Calculated properties

At the DFT (PBEsol) level, monoclinic RaN2 (space group C2/c) shows an E_form of -0.54 eV per atom.
At the r2SCAN meta-GGA level, Zr2PtCo3Si4 (space group P-4m2) shows an E_form of -0.80 eV per atom.
According to PET-MAD-S 1.6 (machine-learned potential), tetragonal SnPtBaGe2 (space group I4mm) has an E_form of -0.68 eV per atom.
At the DFT (PBEsol) level, MnFeIr4Co2 (space group Pmmm) (1 + 1 superlattice) shows an E_form of -0.07 eV per atom.